Computed values

When Ca3Y4S8 (R-3m) is calculated with r2SCAN, the compression modulus is 67 GPa.